Simulation summary

Within r²SCAN, TiGa3O6 in R3 is found to have a density of 5.854 g/cm³, a mean distance to the nearest neighbour of 1.940 Å, a lattice constant a of 5.047 Å, a lattice constant c of 13.62 Å, a mean distance from Ga to its 6 nearest neighbours of 2.014 Å and a mean distance from Ti to its 6 nearest neighbours of 2.054 Å.
Cs4KCuBi2 in R-3m was studied in HSE, where its density equals 4.675 g/cm³, its mean distance to the nearest neighbour equals 3.423 Å, its lattice constant a equals 6.557 Å, its lattice constant c equals 30.12 Å, its mean distance from Cs to its 8 nearest neighbours equals 4.034 Å and its mean distance from K to its 8 nearest neighbours equals 4.092 Å.
Li2Y2I5Br3 in Cm was studied in HSE06+D3, where its density equals 4.135 g/cm³, its mean distance to the nearest neighbour equals 2.896 Å, its lattice constant a equals 14.66 Å, its lattice constant b equals 8.425 Å, its lattice constant c equals 8.661 Å and its β of the conventional cell equals 126.9 °.
ordered LaZn2In0.75Ga0.25 in Fmm2 was studied in r²SCAN, where its density equals 7.090 g/cm³, its mean distance to the nearest neighbour equals 2.784 Å, its lattice constant a equals 8.480 Å, its lattice constant b equals 10.75 Å, its lattice constant c equals 15.34 Å and its mean distance from In to its 4 nearest neighbours equals 2.871 Å.
LaLu3Al4O12 in Im-3m was studied in HSE, where its density equals 7.990 g/cm³, its mean distance to the nearest neighbour equals 1.993 Å, its lattice constant a equals 7.372 Å, its mean distance from La to its 12 nearest neighbours equals 2.637 Å and its mean distance from Lu to its 12 nearest neighbours equals 2.596 Å.
Sc3Cu2AgSe6 in P-31m was studied in r²SCAN, where its density equals 5.784 g/cm³, its mean distance to the nearest neighbour equals 2.711 Å, its lattice constant a equals 6.669 Å, its lattice constant c equals 6.287 Å, its mean distance from Cu to its 6 nearest neighbours equals 2.699 Å and its mean distance from Ag to its 6 nearest neighbours equals 2.765 Å.
Within r²SCAN, Nb4RuIrCo6 in P2/m is found to have a density of 10.65 g/cm³, a mean distance to the nearest neighbour of 2.525 Å, a mean distance from Ir to its 6 nearest neighbours of 2.453 Å and a mean distance from Ru to its 6 nearest neighbours of 2.435 Å.
ordered Ta0.25Nb0.75Ni2Cu in Fmm2 was studied in r²SCAN, where its density equals 9.919 g/cm³, its mean distance to the nearest neighbour equals 2.497 Å, its lattice constant a equals 8.608 Å, its lattice constant b equals 10.42 Å, its lattice constant c equals 8.836 Å and its mean distance from Nb to its 12 nearest neighbours equals 2.607 Å.
Within HSE, orthorhombic AgInSe2 is found to have a density of 5.582 g/cm³, a mean distance to the nearest neighbour of 2.614 Å, a lattice constant a of 7.391 Å, a lattice constant b of 8.688 Å, a lattice constant c of 7.054 Å and a mean distance from Se to its 4 nearest neighbours of 2.640 Å. Experimentally, AgInSe2 (chalcopyrite, I-42d) has a density of 5.81 g/cm³ (X-ray).
Within HSE, RbCdBiCl6 in P312 is found to have a density of 3.332 g/cm³, a mean distance to the nearest neighbour of 2.741 Å, a lattice constant a of 7.021 Å, a lattice constant c of 7.234 Å and a mean distance from Cl to its 2 nearest neighbours of 2.689 Å.
Ca3Cd4 in Immm was studied in r²SCAN, where its density equals 4.819 g/cm³, its mean distance to the nearest neighbour equals 3.048 Å, its lattice constant a equals 3.805 Å, its lattice constant b equals 4.963 Å, its lattice constant c equals 20.80 Å and its mean distance from Cd to its 2 nearest neighbours equals 2.891 Å.
Lu4Te3O4 in C2/m was studied in r²SCAN, where its density equals 8.767 g/cm³, its mean distance to the nearest neighbour equals 2.376 Å, its lattice constant a equals 5.833 Å, its lattice constant b equals 12.93 Å, its lattice constant c equals 5.831 Å and its β of the conventional cell equals 98.93 °.